Simulation summary

1. PbCaZr2O6 (space group I-42m): r2SCAN hole mass (harmonic mean over directions) 1.312 m_e
2. SrLaFe2O6 (space group P4/mmm): PBEsol density of states within about 0.2 eV of the Fermi level 0.311 states/eV per atom, spin polarisation near the Fermi level -48.30 %, largest spin moment on one atom 2.675 μB
3. Al2TaNbO8 (space group Immm): PBE mean electron mass 0.91 electron masses
4. CuAu-ordered In0.5Ga0.5P, +1.5% [110] uniaxial strain, lateral dimensions fixed: PET-OMat-S (machine-learned potential) lowest optical phonon at the zone centre (negative if imaginary) 76.94 cm⁻¹
5. Ti5MoC6 (space group C2/m): PBE lowest optical phonon at the zone centre (negative if imaginary) 196.5 cm⁻¹
6. TaMoS4 (space group P-6m2), biaxial ε_∥ = +0.5%, (0001) plane: PBE+D3(BJ) (remark: without LO-TO splitting) top optical phonon 444 cm⁻¹
7. Y2ScAlO6 (space group P-6m2), under 1.5 GPa pressure: HSE06 calculated band gap 4.91 eV
8. TaMnRuAl (space group F-43m): LDA density of states within about 0.2 eV of the Fermi level 0.884 states/eV per atom, mean Fermi velocity 2.412 10⁵ m/s, spin polarisation near the Fermi level -55.01 %, largest spin moment on one atom 0.708 μB
9. GaBP2 (space group P3m1): SCAN volume 15.9 Å³ per atom
10. Y4Sb2Te3 (space group P-43m): PBE volume 40.8 Å³ per atom
11. AlGa2P3 (space group Imm2), under 8 GPa pressure: PBE0@PBE calculated band gap 2.72 eV
12. GeCdZnO3 (space group P3m1): PBEsol energy of formation -1.05 eV per atom